Calculated properties

ordered Cd0.8Hg0.2Te in I-4m2, neutral Cd vacancy defect (Vac_Cd) (site 2 of 2), 30-atom cell, from the pure elements; optB88-vdW (remark: doubtful: it includes the strain energy of another functional's geometry); formation energy: 2.00 eV
Pd9AgSn2 intermetallic in P4/mmm, Cu substituting for Pd (Cu_Pd) (site 2 of 4), 1 in 18; HSE; density of states N(E) averaged over approximately E_F ± 0.4 eV: 0.426 states/eV per atom